Calculated properties

the reaction Rh(acac)(cod)* → Rh(cyclo[CCH2CH2CHCHCH2CH2CH])(acac)* + H* on Rh(211) precovered with 7.9 O per nm² (1.78 nm² cell, acac: acetylacetonate, cod: 1,5-cyclooctadiene) was studied in harmonic transition-state theory on RPBE//rev-vdW-DF2 (remark: the surface itself rearranges; any barrier to entering the layer is left out; may be too fast, as any rise to the separated fragments isn't counted), where its log10 of the reaction probability per collision from the gas (300 °C, if the layer doesn't block it) equals -22.6.